First-principles data

compound  symmetry  case  method  result
Ni4CoFe5  No. 123  -  PBEsol+DMFT  largest long-lived d-shell local moment in the paramagnetic state 2.067 μB; largest equal-time local magnetic moment of any d shell 2.492 μB
Na2Fe2OSe2  I4/mmm  (100) surface, 4.0 Å film  PBEsol+DMFT  largest long-lived d-shell local moment in the paramagnetic state 3.455 μB; largest equal-time local magnetic moment of any d shell 3.521 μB
GaZnTi  No. 187  -  PBEsol+DMFT  largest long-lived d-shell local moment in the paramagnetic state 0.171 μB; largest equal-time local magnetic moment of any d shell 1.706 μB; ratio of the quasiparticle effective mass to the band mass 1.205
MnK2H6  No. 225  -  PBEsol+DMFT  largest long-lived d-shell local moment in the paramagnetic state 3.265 μB; largest equal-time local magnetic moment of any d shell 3.423 μB
AgBC4N4  No. 215  molybdenum substitutional on silver, 1 out of 4  PBEsol+DMFT  largest long-lived d-shell local moment in the paramagnetic state 0.617 μB; largest equal-time local magnetic moment of any d shell 1.518 μB
RbMoPO5Cl  P4/nmm  (100) surface, 12.9 Å film  PBEsol+DMFT  largest long-lived d-shell local moment in the paramagnetic state 0.947 μB; largest equal-time local magnetic moment of any d shell 1.702 μB
MnFeIr2Co2Ga2  P-4m2  Cr substituting for Fe, 1 in 4  PBEsol+DMFT  largest long-lived d-shell local moment in the paramagnetic state 3.502 μB; largest equal-time local magnetic moment of any d shell 3.679 μB
RhMn3Te8  R-3m  sheet, 1 layer  PBEsol+DMFT  largest long-lived d-shell local moment in the paramagnetic state 3.166 μB; largest equal-time local magnetic moment of any d shell 3.386 μB
beta-GaCo  -  arsenic substitutional on cobalt, 1 out of 16  PBEsol+DMFT  largest long-lived d-shell local moment in the paramagnetic state 0.314 μB; largest equal-time local magnetic moment of any d shell 1.407 μB
NiVP  No. 189  neutral antisite vanadium on the phosphorus sublattice (9-fold site), 27-atom supercell  PBEsol+DMFT  largest long-lived d-shell local moment in the paramagnetic state 0.598 μB; largest equal-time local magnetic moment of any d shell 1.967 μB
PdMnTe4(010) slab  No. 12  thickness t = 4.0 Å  PBEsol+DMFT  largest long-lived d-shell local moment in the paramagnetic state 3.562 μB; largest equal-time local magnetic moment of any d shell 3.713 μB
Ga3Ru2Ca  No. 63  -  PBEsol+DMFT  largest long-lived d-shell local moment in the paramagnetic state 0.086 μB; largest equal-time local magnetic moment of any d shell 1.442 μB